Calculated properties

| formula | space group | case | functional | remark | H–N stretching force constant for the nearest N atom [eV/Å²] | H–B stretching force constant for the nearest B atom [eV/Å²] | H–N stretching force constant for the 2nd nearest N atom [eV/Å²] | H–B stretching force constant for the 2nd to 3rd nearest B atoms [eV/Å²] |
|---|---|---|---|---|---|---|---|---|
| BN | F-43m | interstitial H, charge +1 | DFT (PBEsol) | from a small supercell, whose images affect the defect strongly; rough, as an atom is too loosely held to be harmonic | 29.9 | 7.3 | 1.8 | 4.0 |